Calculated properties

1. Sc4YN5 [Immm]: DFT-r2SCAN transverse speed of sound in a polycrystal 5.765 km/s, elastic Debye temperature 824.1 K
2. Cd2Zn3STe4 [R3m]: DFT-r2SCAN lattice constant a 4.343 Å, lattice constant c 53.73 Å, density 5.470 g/cm³, mean distance to the nearest neighbour 2.598 Å
3. AgAuSn8 [C222]: DFT-PBEsol volume 24.9 Å³/atom
4. ordered Ga0.5Al0.5P0.5Sb0.5 [P222_1]: TASK mean electron mass 0.26 m_e
5. ordered CaGeTe0.5Se1.5 [Pm]: DFT-PBEsol mean electron mass 0.20 m_e
6. NiCoZr2 [P2_1/m], under 12 GPa pressure: EAM (force field) (remark: doubtful: it relaxed to a cell whose proportions differ from the given one's by over 8%) lowest optical phonon at the zone centre (negative if imaginary) 55.02 cm⁻¹
7. SnAu2Sb2 [R-3m]: LDA (VWN) density of states within about 0.2 eV of the Fermi level 0.492 states/eV per atom
8. GdTeF [P4/nmm]: r2SCAN+SOC (remark: doubtful: the gap is so narrow that the bands may be inverted) hole mass (harmonic mean over directions) 0.295 m_e
9. AlGa2N2P [Imm2], under biaxial strain of +0.5% in the (100) plane: TASK calculated smallest direct gap 1.099 eV
10. Ta6CSb [R-3]: TM energy of formation -0.16 eV/atom
11. ScTlTe2 [R3m]: BLYP mean electron mass 0.59 m_e
12. ordered Cd0.4Zn0.6S0.6Se0.4 [R3m]: DFT (LDA) volume 21.9 Å³/atom
13. CsInH4 [F-43m]: DFT-HSE06 calculated smallest direct gap 5.448 eV, hole mass (harmonic mean over directions) 1.263 m_e, shear modulus (Hill average) 3.95 GPa, Young's modulus (Hill average) 9.86 GPa, elastic constant C11 14.19 GPa, elastic constant C12 2.71 GPa
14. IrSF [P3m1]: r2SCAN+D3(BJ) hole mass (harmonic mean over directions) 1.017 m_e
15. InAgCl4 [I-4], at the lattice parameters of NaInCl4: DFT-HSE06 (remark: doubtful: it relaxed to a cell whose proportions differ from the given one's by over 8%; without LO-TO splitting) top optical phonon 319 cm-1
16. SrZnSi2N4 [I-4], on the lattice of CaZnSi2N4: DFT-HSE06 calculated band gap 3.52 eV